First-principles data

Calculations on the etch step *Mo + *O → MoO(g) (the Mo is an adatom, and takes O from the terrace) on Mo(110) with its terrace covered by 0.9 O per nm² (surface area of 1.12 nm² per cell) with rev-vdW-DF2//r2SCAN+rVV10 (remark: not checked against measurements) yield an energy of reaction to the adsorbed products, desorption energy not included of 0.43 eV.

Calculations on the reaction Ru(Me-amd)(CO)2* → Ru(Me-amd)(CO)* + CO* on Ru(10-11) (Me-amd: N,N'-dimethylacetamidinate) with RPBE//rev-vdW-DF2 (remark: this method puts whole depositions too far uphill; close to its periodic image, so may depend on the cell's size) yield a ΔE_rxn (species adsorbed separately) of 0.03 eV.

With HSE06-D3(BJ)//r2SCAN+rVV10, we obtain for the reaction O-H* + Hf(NMe2)4 → O-Hf(NMe2)3* + HNMe2 (Hf(NMe2)4 = tetrakis(dimethylamido)hafnium) at a full inhibitor layer of butyltrihydroxysilane (bound by Si(nBu)(OH)3 + H* → SiC4H11O2* + H2O; 2.8 per nm²) on a-SiO2 with a surface OH coverage of 4.1 per nm² (A = 1.45 nm² per cell) (remark: not checked against measurements; one patch of a glass that a learned potential made; the slab has a lower form) an energy of the adsorbed products relative to the separated reactants of -1.11 eV.